ωB97M-V//ωB97X-D3(BJ) gives the gas-phase dissociative ionization e⁻ + n-C4F9 → 1-C4F8 + F⁺ + 2 e⁻ (parent molecule: nonafluorobutyl radical) (remark: not checked against measurements) a thermochemical threshold at 0 K of 19.86 eV.
HSE predicts that bismuth replacing copper in cuprite (Cu2O) (remark: spin-orbit coupling matters here, and is left out; a charge may not be stable) has a (2+/+) charge transition level above the VBM of 0.13 eV, a (2+/+) charge transition level below the CBM of 1.90 eV, a (0/−) charge transition level above the VBM of 1.92 eV and a (0/−) charge transition level below the CBM of 0.11 eV.
transition-state theory on ωB97M-V//PBE0-D3(BJ) gives the gas-phase reaction SiF3(NEt2) → SiHF3 + EtN=CHMe (remark: not checked against measurements) a log10(k∞/s⁻¹) at 200 °C of -19.7, a log10(k∞/s⁻¹) at 300 °C of -14.0 and a log10(k∞/s⁻¹) at 400 °C of -10.0.
B2GP-PLYP-D3(BJ)//ωB97X-D3(BJ) predicts that the gas-phase dissociative ionization e⁻ + Ge(OEt)2 → Ge(OEt) + OEt⁺ (rearranged) + 2 e⁻ (remark: not checked against measurements) has a thermochemical threshold at 0 K of 10.27 eV.
r2SCAN on HSE06 geometries gives scandium replacing silicon in α-quartz SiO2 (space group P3_221, no. 154) (charge +1, spin 1, about C1 symmetry, nucleus: Si with 4 O at 1.59 to 1.67 Å, 3.96 Å from the atom with the most spin) (remark: a lower, rearranged state exists) a Voronoi spin population of the atom of -0.011 electrons.
HSEsol predicts that fluorine in an interstitial position in bixbyite In2O3 (ground-state configuration in each charge state) (remark: not checked against measurements) has a P_min (q = -1, E_F at VBM), lowest principal value of the elastic dipole tensor P_ij (P > 0 for expansion) of 4.6 eV, a median eigenvalue of P_ij for q = -1 and E_F = E_v (positive = lattice expansion) of 8.5 eV and a maximum principal elastic dipole, charge -1, E_F − E_VBM = 0 (positive for expansion) of 8.5 eV.
LAK ΔSCF on r2SCAN geometries predicts that a hydroxyl's O at an O vacancy holding two H (charge +2) in non-crystalline In–Ga–Zn oxide with [In]:[Ga]:[Zn] = 10:1:1 (remark: a learned potential made the glass; without the cell's charged background, about 0.2 eV higher per unit of positive charge) has an average O 1s chemical shift from the mean oxygen binding energy in the defect-free film (4 sites) of 1.59 eV, a XPS binding-energy shift of O 1s from the oxygen average in the defect-free film (lowest value among 4 sites) of 1.26 eV and an O 1s binding energy minus its mean over O atoms in the defect-free film, highest of 4 sites of 1.86 eV.
r2SCAN+rVV10//rev-vdW-DF2 predicts that CH3I/Mo(111) (remark: the same calculation in rev-vdW-DF2 missed its lab check on binding energies) has an adsorption free energy in the harmonic approximation at 200 °C and 10 Pa of -0.24 eV, an adsorption free energy in the harmonic approximation at 300 °C and 10 Pa of -0.02 eV and an adsorption free energy in the harmonic approximation at 400 °C and 10 Pa of 0.19 eV.